Calculated properties

formula, symmetry, system, functional, remark, result
CaPtSe3, P6_3/mmc, -, DFT (PBEsol), -, "near-Fermi-level density of states (DOS, window half-width ≈ 0.2 eV) 0.350 states/eV per atom"
Co2AlSn2, P-3m1, "+2% biaxial strain in the (10-10) plane, other dimensions held", BLYP, -, "near-Fermi-level density of states (DOS, window half-width ≈ 0.2 eV) 0.521 states/eV per atom; strain energy per atom 7.951 meV atom⁻¹; average in-plane stress (tensile positive) 3.557 GPa"
B19 TiPd, Pmma, -0.5% uniaxial strain along [001], SOGGA, -, "near-Fermi-level density of states (DOS, window half-width ≈ 0.2 eV) 1.187 states/eV per atom; ⟨vF⟩ 2.972 10⁵ m/s; strain energy per atom 0.314 meV atom⁻¹; applied uniaxial stress (σ > 0 for tension) -0.945 GPa"
HfTi3Mo2Ge4, Amm2, -, OFR2, -, "near-Fermi-level density of states (DOS, window half-width ≈ 0.2 eV) 0.364 states/eV per atom"
Sc4TiCd5, P4/mmm, -, rev-vdW-DF2, -, "near-Fermi-level density of states (DOS, window half-width ≈ 0.2 eV) 1.083 states/eV per atom; electron spin polarization in an energy window around EF 0.81 %; largest local spin magnetic moment μ_spin 0.673 Bohr magnetons"
LaMnP2, R-3m, -, r2SCAN meta-GGA, -, "near-Fermi-level density of states (DOS, window half-width ≈ 0.2 eV) 0.618 states/eV per atom; ⟨vF⟩ 4.616 10⁵ m/s; electron spin polarization in an energy window around EF 59.76 %; largest local spin magnetic moment μ_spin 3.782 Bohr magnetons"
Ti6Ge2Ta, P-62m, -, DFT-LDA, -, "near-Fermi-level density of states (DOS, window half-width ≈ 0.2 eV) 0.907 states/eV per atom"
NbNi2Al, P4/mmm, constrained to the NbPd2Al lattice, AM05, -, "near-Fermi-level density of states (DOS, window half-width ≈ 0.2 eV) 0.864 states/eV per atom; ⟨vF⟩ 3.689 10⁵ m/s"
SnCdTeSe, P4/mmm, at a pressure of 2 GPa, r2SCAN meta-GGA, -, "near-Fermi-level density of states (DOS, window half-width ≈ 0.2 eV) 0.155 states/eV per atom; ⟨vF⟩ 8.014 10⁵ m/s"
Sr4Pt3P, Pmm2, -, HSE06 hybrid DFT, -, "near-Fermi-level density of states (DOS, window half-width ≈ 0.2 eV) 0.276 states/eV per atom; shear modulus (VRH average) 24.62 GPa; Young's modulus E in the Hill approximation 62.93 GPa; ν_VRH 0.278; longitudinal sound velocity vl (polycrystalline) 3.288 km/s; speed of sound (shear waves, polycrystal) 1.823 km/s"
SnIrSSe3, Pm, -, r2SCAN meta-GGA, -, "near-Fermi-level density of states (DOS, window half-width ≈ 0.2 eV) 0.428 states/eV per atom"
VGaO3, P6_3/mmc, -, DFT-LDA, -, "near-Fermi-level density of states (DOS, window half-width ≈ 0.2 eV) 0.942 states/eV per atom; electron spin polarization in an energy window around EF 99.98 %; largest local spin magnetic moment μ_spin 1.574 Bohr magnetons"
CoCrCl6, R-3, -, r2SCAN meta-GGA, -, "near-Fermi-level density of states (DOS, window half-width ≈ 0.2 eV) 0.577 states/eV per atom; electron spin polarization in an energy window around EF -98.89 %; largest local spin magnetic moment μ_spin 2.743 Bohr magnetons"
Ta3PdPt2, P4/mmm, -, optB88-vdW, -, "near-Fermi-level density of states (DOS, window half-width ≈ 0.2 eV) 0.663 states/eV per atom"
WIn2OF5, I4mm, -, DFT-LDA, "doubtful: the average over energy may be far from the value at the Fermi level itself, and can even change the other way", "near-Fermi-level density of states (DOS, window half-width ≈ 0.2 eV) 0.601 states/eV per atom"
UCuP2, I4/mmm, +4.5% (001) biaxial strain, v2-sregTM, -, "near-Fermi-level density of states (DOS, window half-width ≈ 0.2 eV) 1.144 states/eV per atom; electron spin polarization in an energy window around EF 70.04 %; largest local spin magnetic moment μ_spin 1.602 Bohr magnetons"